First-principles data

At the r²SCAN+rVV10 level, BaAtCl (Pnma) shows an average volume of barium atoms by Bader partitioning of 27.2 Å3, an average volume of astatine atoms by Bader partitioning of 49.7 Å3 and an average volume of chlorine atoms by Bader partitioning of 30.4 Å3.
At the r²SCAN+rVV10 level, Fr2NaLuI6 (Fm-3m) shows an average volume of francium atoms by Bader partitioning of 47.6 Å3, an average volume of sodium atoms by Bader partitioning of 9.5 Å3, an average volume of lutetium atoms by Bader partitioning of 15.0 Å3 and an average volume of iodine atoms by Bader partitioning of 52.8 Å3.
At the r²SCAN level, LaCuMgSe3 (P2_1/m) shows an average volume of lanthanum atoms by Bader partitioning of 21.7 Å3, an average volume of copper atoms by Bader partitioning of 13.1 Å3, an average volume of magnesium atoms by Bader partitioning of 6.1 Å3 and an average volume of selenium atoms by Bader partitioning of 32.4 Å3.
According to r²SCAN, SrGeO3 (P21/c) has an average volume of strontium atoms by Bader partitioning of 16.8 Å3, an average volume of germanium atoms by Bader partitioning of 8.5 Å3 and an average volume of oxygen atoms by Bader partitioning of 16.2 Å3.
According to r²SCAN, Y3Co3Al (Cmcm) has an average volume of yttrium atoms by Bader partitioning of 17.1 Å3, an average volume of cobalt atoms by Bader partitioning of 23.1 Å3 and an average volume of aluminum atoms by Bader partitioning of 15.9 Å3.
At the r²SCAN+rVV10 level, CsBaP3 (C2/m) shows an average volume of cesium atoms by Bader partitioning of 39.8 Å3, an average volume of barium atoms by Bader partitioning of 28.3 Å3 and an average volume of phosphorus atoms by Bader partitioning of 30.1 Å3.
According to r²SCAN, Ti2Co2Ga (P4/mbm) has an average volume of titanium atoms by Bader partitioning of 9.8 Å3, an average volume of cobalt atoms by Bader partitioning of 15.5 Å3 and an average volume of gallium atoms by Bader partitioning of 17.1 Å3.
At the r²SCAN level, Ba3Cu9Zn2 (Immm) shows an average volume of barium atoms by Bader partitioning of 27.4 Å3, an average volume of copper atoms by Bader partitioning of 17.8 Å3 and an average volume of zinc atoms by Bader partitioning of 17.1 Å3.
According to r²SCAN, Sc3(SeO3)4F (P63) has an average volume of scandium atoms by Bader partitioning of 8.5 Å3, an average volume of selenium atoms by Bader partitioning of 16.5 Å3, an average volume of oxygen atoms by Bader partitioning of 13.9 Å3 and an average volume of fluorine atoms by Bader partitioning of 11.9 Å3.
At the r²SCAN+rVV10 level, Cm2Se2S (Cmcm) shows an average QTAIM atomic volume of Cm of 20.0 Å3, an average volume of selenium atoms by Bader partitioning of 30.8 Å3 and an average volume of sulfur atoms by Bader partitioning of 27.6 Å3.
According to r²SCAN, NaBa4B10O18ClF2 (P2_1/c) has an average volume of sodium atoms by Bader partitioning of 8.2 Å3, an average volume of barium atoms by Bader partitioning of 24.6 Å3, an average volume of boron atoms by Bader partitioning of 1.3 Å3, an average volume of oxygen atoms by Bader partitioning of 14.1 Å3, an average volume of chlorine atoms by Bader partitioning of 35.5 Å3 and an average volume of fluorine atoms by Bader partitioning of 15.8 Å3.
At the r²SCAN+U+rVV10 level, KCr2Cl6 (P-31m) shows an average volume of potassium atoms by Bader partitioning of 21.6 Å3, an average volume of chromium atoms by Bader partitioning of 10.1 Å3 and an average volume of chlorine atoms by Bader partitioning of 30.9 Å3.
According to r²SCAN, ScPt2Si2 (P4/nmm) has an average volume of scandium atoms by Bader partitioning of 11.3 Å3, an average volume of platinum atoms by Bader partitioning of 23.4 Å3 and an average volume of silicon atoms by Bader partitioning of 11.3 Å3.
According to r²SCAN, Zr2AlSi (P2_1/m) has an average volume of zirconium atoms by Bader partitioning of 16.4 Å3, an average volume of aluminum atoms by Bader partitioning of 17.1 Å3 and an average volume of silicon atoms by Bader partitioning of 25.4 Å3.
At the r²SCAN level, Ba2Sr3GaAl5 (P-6m2) shows an average volume of barium atoms by Bader partitioning of 32.2 Å3, an average volume of strontium atoms by Bader partitioning of 22.1 Å3, an average volume of gallium atoms by Bader partitioning of 54.5 Å3 and an average volume of aluminum atoms by Bader partitioning of 28.7 Å3.
At the r²SCAN level, La3PtSi3 (Imm2) shows an average volume of lanthanum atoms by Bader partitioning of 24.1 Å3, an average volume of platinum atoms by Bader partitioning of 26.7 Å3 and an average volume of silicon atoms by Bader partitioning of 24.2 Å3.
At the r²SCAN+rVV10 level, CaLa2Te4 (I-42d) shows an average volume of calcium atoms by Bader partitioning of 15.0 Å3, an average volume of lanthanum atoms by Bader partitioning of 23.0 Å3 and an average volume of tellurium atoms by Bader partitioning of 40.8 Å3.
At the r²SCAN level, YMgInSn (Pmmm) shows an average volume of yttrium atoms by Bader partitioning of 17.7 Å3, an average volume of magnesium atoms by Bader partitioning of 8.8 Å3, an average volume of indium atoms by Bader partitioning of 33.5 Å3 and an average volume of tin atoms by Bader partitioning of 37.0 Å3.
According to r²SCAN, MgVRuIr (F-43m) has an average volume of magnesium atoms by Bader partitioning of 4.5 Å3, an average volume of vanadium atoms by Bader partitioning of 9.2 Å3, an average volume of ruthenium atoms by Bader partitioning of 18.9 Å3 and an average volume of iridium atoms by Bader partitioning of 22.6 Å3.
According to r²SCAN, Cd3(SeO3)2Cl2 (C2/m) has an average volume of cadmium atoms by Bader partitioning of 15.8 Å3, an average volume of selenium atoms by Bader partitioning of 15.7 Å3, an average volume of chlorine atoms by Bader partitioning of 30.1 Å3 and an average volume of oxygen atoms by Bader partitioning of 14.5 Å3.
At the r²SCAN level, Sc6CoRh2 (Fmmm) shows an average volume of scandium atoms by Bader partitioning of 14.8 Å3, an average volume of cobalt atoms by Bader partitioning of 26.2 Å3 and an average volume of rhodium atoms by Bader partitioning of 30.4 Å3.
At the r²SCAN+rVV10 level, Ba5GaAt5 (C2/m) shows an average volume of barium atoms by Bader partitioning of 32.7 Å3, an average volume of gallium atoms by Bader partitioning of 60.2 Å3 and an average volume of astatine atoms by Bader partitioning of 62.5 Å3.
At the r²SCAN level, HfTaV4 (F-43m) shows an average volume of hafnium atoms by Bader partitioning of 15.1 Å3, an average volume of tantalum atoms by Bader partitioning of 20.2 Å3 and an average volume of vanadium atoms by Bader partitioning of 14.5 Å3.
According to r²SCAN+rVV10, In6I3BrCl2 (C2/m) has an average volume of indium atoms by Bader partitioning of 29.2 Å3, an average volume of iodine atoms by Bader partitioning of 45.9 Å3, an average volume of bromine atoms by Bader partitioning of 35.3 Å3 and an average volume of chlorine atoms by Bader partitioning of 30.3 Å3.